Simulation summary

## Ga₇P₄N₃ (No. 160)
HSE06 results
theoretical bandgap: 0.00 eV